Calculated properties

r²SCAN run on tetragonal SiS2 (space group I-42d) finished: density = 2.29 g/cm³, energy above competing phases = 22 meV/atom, cohesive energy = 4.26 eV/atom; vs experiment: SiS2 (Ibam): density = 2020 kg/m³, or 2.02 g/cm³ (298 K), cohesive energy = 4.21 eV per atom (heats of formation)
r²SCAN run on Rb2K2Ge9 (space group I4mm) finished: density = 3.61 g/cm³, cohesive energy = 3.07 eV/atom
r²SCAN+rVV10 run on LaSc26Bi13 (space group P4mm) finished: density = 6.70 g/cm³, energy above competing phases = 36 meV/atom, cohesive energy = 4.31 eV/atom, states at Fermi level = 0.67 per eV per atom
r²SCAN run on Ta2Si (space group P6_3/mmc) finished: density = 12.92 g/cm³, energy above competing phases = 518 meV/atom, cohesive energy = 6.95 eV/atom, states at Fermi level = 0.81 per eV per atom; vs experiment: Ta2Si (tetragonal, I4/mcm): density = 13.54 g/cm³ (theoretical density)